Within scalar-relativistic ωB97M-V, an isolated neutral Ne–Cu atom pair (lowest electronic state found, relative to the separate atoms) (remark: not checked against measurements) is found to have an interaction energy ΔE_int at 0.15 Å of 9821.8 eV, an interaction energy ΔE_int at 0.2 Å of 5586.9 eV, an interaction energy ΔE_int at 0.25 Å of 3527.9 eV, an interaction energy ΔE_int at 0.3 Å of 2372.0 eV, an interaction energy ΔE_int at 0.35 Å of 1593.0 eV and an interaction energy ΔE_int at 0.4 Å of 1094.1 eV.
an isolated neutral Os–Pt atom pair (lowest electronic state found, relative to the separate atoms) was studied in scalar-relativistic Hartree-Fock (remark: not checked against measurements), where its interaction energy ΔE_int at 0.45 Å equals 7780.0 eV, its interaction energy ΔE_int at 0.5 Å equals 5434.2 eV, its interaction energy ΔE_int at 0.6 Å equals 2768.7 eV, its interaction energy ΔE_int at 0.7 Å equals 1526.3 eV, its interaction energy ΔE_int at 0.8 Å equals 877.4 eV and its interaction energy ΔE_int at 0.9 Å equals 518.5 eV.